Simulation summary

Within harmonic transition-state theory on r²SCAN+rVV10//rev-vdW-DF2, O-O bond scission in adsorbed O2 to give 2 O* on Ir(111) precovered by 7.8 Cl nm⁻² (1.03 nm² cell) (remark: the same calculation in rev-vdW-DF2 missed its lab check on clean surfaces' barriers; the layer rearranges into a higher form than its reference, and a lower one may exist; the search may have missed a lower arrangement of the layer; any barrier to entering the layer is left out) is found to have a log10 of the reaction probability per collision from the gas (300 °C, if the layer doesn't block it) of -0.2.

Within harmonic transition-state theory on optB88-vdW//rev-vdW-DF2, the elementary step Ti(CH3)Cl3* → TiCl3* + CH3* on the Si-terminated C54-TiSi2(111) slab bearing 5.9 I per nm² (1.36 nm² cell) (remark: the same calculation in rev-vdW-DF2 missed its lab check on clean surfaces' barriers; the layer has a lower arrangement that the search missed; any barrier to entering the layer is left out; only an estimate, as no saddle converged; may be too fast, as any rise to the separated fragments isn't counted) is found to have a log10 of the reaction probability per collision from the gas (300 °C, if the layer doesn't block it) of -4.9.

the reaction Al(C2H5)3* → Al(C2H5)2* + C2H5* on Al-terminated γ-TiAl(110) precovered with 7.3 Br per nm² (1.37 nm² cell) was studied in harmonic transition-state theory on RPBE//rev-vdW-DF2 (remark: the layer has a lower arrangement that the search missed; the saddle has no imaginary mode on a rigid slab; the surface itself rearranges; may include a further rebuilding of the surface; any barrier to entering the layer is left out; the saddle is mainly another motion than the bond's breaking; may be too fast, as any rise to the separated fragments isn't counted), where its log10 of the reaction probability per collision from the gas (300 °C, if the layer doesn't block it) equals -10.8.

the surface reaction Rh(CH2CHCH2)(CO)2(ads) → Rh(CH2CHCH)(CO)2(ads) + H(ads) on Al/Rh-terminated RhAl(110) initially covered with CH3CH(CH2)CH3 at 2.0 per nm² (1.01 nm² cell) was studied in harmonic transition-state theory on optB88-vdW//rev-vdW-DF2 (remark: the same calculation in rev-vdW-DF2 missed its lab check on clean surfaces' barriers; the barrier may be too high, as the path starts above the reactants' lowest state; may be too fast, as any rise to the separated fragments isn't counted), where its log10 of the reaction probability per collision from the gas (300 °C, if the layer doesn't block it) equals 0.0.

the reaction Ni(CH2CHCH2)(Cp)* → Ni(CH2CHCH2)* + (Cp)* on Ni-terminated δ-Ni2Si(100) (axes b < a < c) precovered with 7.6 H per nm² (1.05 nm² cell) was studied in harmonic transition-state theory on r²SCAN+rVV10//rev-vdW-DF2 (remark: the same calculation in rev-vdW-DF2 missed its lab check on clean surfaces' barriers; the layer rearranges into a higher form than its reference, and a lower one may exist; may be too fast, as any rise to the separated fragments isn't counted), where its log10 of the reaction probability per collision from the gas (300 °C, if the layer doesn't block it) equals 0.0.

Within harmonic transition-state theory on rev-vdW-DF2, the reaction Ru(tmm)(CO)3* → Ru(CO)3* + tmm* on Ru(10-15) precovered with 8.9 O per nm² (1.69 nm² cell, tmm: trimethylenemethane) (remark: this method missed its lab check on clean surfaces' barriers; the layer has a lower arrangement that the search missed; the layer rearranges into a higher form than its reference, and a lower one may exist; the search may have missed a lower arrangement of the layer; may be too fast, as any rise to the separated fragments isn't counted) is found to have a log10 of the reaction probability per collision from the gas (300 °C, if the layer doesn't block it) of 0.0.

Within harmonic transition-state theory on RPBE//rev-vdW-DF2, the reaction Si2H6* → SiH3SiH2* + H* on Si-terminated tetragonal MoSi2(112) precovered with 9.7 CO per nm² (1.24 nm² cell) (remark: the layer has a lower arrangement that the search missed; the surface itself rearranges; the layer rearranges into a higher form than its reference, and a lower one may exist; may include a further rebuilding of the surface; a lower path may have been missed; any barrier to entering the layer is left out) is found to have a log10 of the reaction probability per collision from the gas (300 °C, if the layer doesn't block it) of -30.1.

the reaction Rh(acac)(cod)* → Rh(acac)* + cod* on Rh(211) precovered with 5.6 Al per nm² (1.78 nm² cell, acac: acetylacetonate, cod: 1,5-cyclooctadiene) was studied in harmonic transition-state theory on r²SCAN+rVV10//rev-vdW-DF2 (remark: the same calculation in rev-vdW-DF2 missed its lab check on clean surfaces' barriers; the slab's lower magnetic state isn't used; may be too fast, as any rise to the separated fragments isn't counted), where its log10 of the reaction probability per collision from the gas (300 °C) equals 0.0.

Within harmonic transition-state theory on RPBE//rev-vdW-DF2, the reaction WOCl4* → WOCl3* + Cl* on Si-terminated tetragonal WSi2(112) precovered with 18.5 W per nm² (1.24 nm² cell) (remark: the layer is metastable; may be too fast, as any rise to the separated fragments isn't counted; further bonds break past the saddle) is found to have a log10 of the reaction probability per collision from the gas (300 °C) of 0.0.

Si2Cl6(a) → SiCl2SiCl3(a) + Cl(a) on Si-terminated TaSi2(10-12) predosed to a coverage of 6.5 Br atoms/nm² (1.53 nm² cell) was studied in harmonic transition-state theory on RPBE//rev-vdW-DF2 (remark: the barrier may be too high, as the path starts above the reactants' lowest state; the layer rearranges into a higher form than its reference, and a lower one may exist; DFT didn't follow the whole path; may be too fast, as any rise to the separated fragments isn't counted), where its log10 of the reaction probability per collision from the gas (300 °C, if the layer doesn't block it) equals -38.4.

the surface reaction SiH3CH3* → SiH2CH3* + H* on silicon-terminated CoSi2(111) precovered with 0.7 iPr-dad/nm² (1.49 nm² cell, iPr-dad: 1,4-diisopropyl-1,4-diazabutadiene) was studied in harmonic transition-state theory on r²SCAN+rVV10//rev-vdW-DF2 (remark: the same calculation in rev-vdW-DF2 missed its lab check on clean surfaces' barriers; any barrier to entering the layer is left out; DFT didn't follow the whole path; an earlier saddle may be higher), where its log10 of the reaction probability per collision from the gas (300 °C, if the layer doesn't block it) equals 0.0.

Within harmonic transition-state theory on r²SCAN+rVV10//rev-vdW-DF2, the reaction Cu(hfac)(vtms)* → Cu(CF3C(O)CC(CF3)O)(vtms)* + H* on Al-terminated θ-CuAl2(001) precovered with 5.5 C2H5 per nm² (1.83 nm² cell, hfac: hexafluoroacetylacetonate, vtms: vinyltrimethylsilane, SiC5H12) (remark: the same calculation in rev-vdW-DF2 missed its lab check on clean surfaces' barriers; the surface itself rearranges; the layer rearranges into a higher form than its reference, and a lower one may exist; any barrier to entering the layer is left out; may be too fast, as any rise to the separated fragments isn't counted) is found to have a log10 of the reaction probability per collision from the gas (300 °C, if the layer doesn't block it) of -22.8.

SiHCl3(ad) → SiCl3(ad) + H(ad) on Co/Si-terminated CoSi(100) precovered with 13.7 × 10¹⁴ Si atoms/cm² (1.17 nm² cell) was studied in harmonic transition-state theory on RPBE//rev-vdW-DF2 (remark: may be too fast, as any rise to the separated fragments isn't counted), where its log10 of the reaction probability per collision from the gas (300 °C) equals -13.9.

the reaction MoO2F2* → MoO2F* + F* on Mo(110) precovered with 23.2 B per nm² (1.12 nm² cell) was studied in harmonic transition-state theory on optB88-vdW//rev-vdW-DF2 (remark: the same calculation in rev-vdW-DF2 missed its lab check on clean surfaces' barriers; the barrier may be far too high, as the path may not begin at the reactant's lowest pose; the barrier may be far too high, as the top wasn't joined to the reactant; no saddle, as the path falls straight to the products; may be too fast, as any rise to the separated fragments isn't counted), where its log10 of the reaction probability per collision from the gas (300 °C) equals 0.0.

the reaction MoO2Br2* → MoO2Br* + Br* on Si-terminated Mo3Si(110) precovered with 7.4 CH3 per nm² (1.35 nm² cell) was studied in harmonic transition-state theory on RPBE//rev-vdW-DF2 (remark: the layer has a lower arrangement that the search missed; the surface itself rearranges; the layer rearranges into a higher form than its reference, and a lower one may exist; may be too fast, as any rise to the separated fragments isn't counted), where its log10 of the reaction probability per collision from the gas (300 °C, if the layer doesn't block it) equals -37.4.

Within harmonic transition-state theory on r²SCAN+rVV10//rev-vdW-DF2, the reaction RuCp2* → Ru(Cp)* + (Cp)* on Al-terminated RuAl(100) precovered with 22.3 Ru per nm² (1.61 nm² cell) (remark: the same calculation in rev-vdW-DF2 missed its lab check on clean surfaces' barriers; may include the slab's own magnetism; the program warned about an electronic state; the search may have missed a lower arrangement of the layer; may be too fast, as any rise to the separated fragments isn't counted) is found to have a log10 of the reaction probability per collision from the gas (300 °C) of 0.0.

Within harmonic transition-state theory on RPBE//rev-vdW-DF2, Si3H8* ⟶ SiH3SiHSiH3* + H* on a 5.1 nm⁻² F-precovered, Si-terminated IrSi(011) surface (b < a < c) (1.57 nm² cell) (remark: any barrier to entering the layer is left out; the saddle is mainly another motion than the bond's breaking) is found to have a log10 of the reaction probability per collision from the gas (300 °C, if the layer doesn't block it) of -9.2.

Within harmonic transition-state theory on rev-vdW-DF2, the reaction Sc(acac)3* → Sc(acac)2* + acac* on Al/Sc-terminated Al3Sc(111) precovered with 15.3 Al per nm² (2.03 nm² cell, acac: acetylacetonate) (remark: this method missed its lab check on clean surfaces' barriers; the barrier may be far too high, as the path may not begin at the reactant's lowest pose; the surface itself rearranges; DFT didn't follow the whole path; may be too fast, as any rise to the separated fragments isn't counted) is found to have a log10 of the reaction probability per collision from the gas (300 °C) of 0.0.

Within harmonic transition-state theory on optB88-vdW//rev-vdW-DF2, the reaction HI* → H* + I* on Al/Ir-terminated IrAl(110) precovered with 4.9 I per nm² (1.02 nm² cell) (remark: the same calculation in rev-vdW-DF2 missed its lab check on clean surfaces' barriers; any barrier to entering the layer is left out) is found to have a log10 of the reaction probability per collision from the gas (300 °C, if the layer doesn't block it) of 0.0.

Within harmonic transition-state theory on r²SCAN+rVV10//rev-vdW-DF2, AlH(CH3)2* → AlH(CH3)* + CH3* on I-precovered, Al-terminated Al3Ta(110) (5.7 I/nm²) (1.4 nm² cell) (remark: the same calculation in rev-vdW-DF2 missed its lab check on clean surfaces' barriers; the layer rearranges into a higher form than its reference, and a lower one may exist; any barrier to entering the layer is left out; only an estimate, as no saddle converged; further bonds break past the saddle) is found to have a log10 of the reaction probability per collision from the gas (300 °C, if the layer doesn't block it) of 0.0.

Si3H8(a) → SiH3SiH2SiH2(a) + H(a) on Si-terminated NbSi2(10-12) predosed to a coverage of 16.3 F atoms/nm² (1.53 nm² cell) was studied in harmonic transition-state theory on rev-vdW-DF2 (remark: this method missed its lab check on clean surfaces' barriers; the layer has a lower arrangement that the search missed; the barrier may be far too high, as the path may not begin at the reactant's lowest pose; the surface itself rearranges; counts from the reactant's rearranged layer; the top may be too high, as its layer is in a higher form than the reactant's; may include a further rebuilding of the surface), where its log10 of the reaction probability per collision from the gas (300 °C, if the layer doesn't block it) equals -19.6.

Within harmonic transition-state theory on rev-vdW-DF2, Al(CH3)3* → Al(CH3)2* + CH3* on Al3Ti(110) with Al termination and a CH3CH(CH3)O precoverage of 3.6 per nm² (1.4 nm² cell) (remark: this method missed its lab check on clean surfaces' barriers; the saddle has no imaginary mode on a rigid slab; the layer rearranges into a higher form than its reference, and a lower one may exist) is found to have a log10 of the reaction probability per collision from the gas (300 °C, if the layer doesn't block it) of -9.4.